The (110) surface of ZnO in P42/mnm (9.8 Å film) was studied in r2SCAN+D3(BJ), where its ionization energy equals 6.01 eV. Experiment gives ZnO (P63mc) an ionisation energy of 7.82 eV (photothreshold).
a (010)-oriented AuAlAsBr surface in Cc (18.2 Å thin film) was studied in PBE, where its ionization energy equals 5.27 eV.
Within HSE06, a (11-20)-oriented ordered Mg0.5Zn0.5Se surface in R3m (12.2 Å thin film) is found to have an ionization energy of 6.57 eV.
a (100)-oriented ordered AlAs0.5Sb0.5 surface in P-4m2 (19.1 Å thin film) was studied in HSEsol, where its ionization energy equals 5.38 eV.